Computed values

At the DFT-PBE level, Pb2KCsBr6 (Amm2) (remark: doubtful: it includes the strain energy of another functional's geometry) shows an E_mix (ref. CsPbBr3 and KPbBr3, both Amm2) of 3.535 meV per atom.